Computed values

At the r2SCAN+rVV10 level, VReS4 (vanadium rhenium sulfide) (space group Pbcm) shows a density ρ of 5.84 g cm⁻³, an energy relative to competing phases of -55 meV/atom and an energy of cohesion of 5.13 eV atom⁻¹. At the r2SCAN meta-GGA level, NaSc3O3N (space group Pm-3m) shows a cell volume per atom of 10.9 Å^3/atom.